Calculated properties

formula & case & method & remark & result \\
\hline
α-quartz GeO₂ & Ge-site P complexed with Ge-site Al, charge +1, spin 1/2, about C1 symmetry, nucleus: Ge with 4 O at 1.72 to 1.75 Å, 3.48 Å from the atom with the most spin & DFT-HSE06 & HSE06, which gave the structure, may spread the hole too far & quadrupole coupling eQVzz/h of ⁷³Ge 11.6 MHz; field-gradient asymmetry η 0.83; net spin on the atom (in its Voronoi cell) -0.001 electrons; net p spin on the atom (in its PAW sphere) -0.001 electrons \\
bixbyite In₂O₃ & In-site Mo complexed with In-site Ga, charge +1, spin 1, on the In site with 6 O at a mean 2.18 Å and the In site with 6 O at a mean 2.19 Å, about C1 symmetry, nucleus: O with 1 Mo at 2.00 Å, 1 Ga at 2.24 Å and 2 In at 2.24 to 2.27 Å, 2.0 Å from the atom with the most spin & DFT-HSE06 & - & principal ¹⁷O hyperfine value (smallest in size) 2.39 MHz; principal ¹⁷O hyperfine value (middle in size) -4.99 MHz; principal ¹⁷O hyperfine value (largest in size) 6.47 MHz; core-polarization part of the isotropic ¹⁷O hyperfine coupling 0.38 MHz \\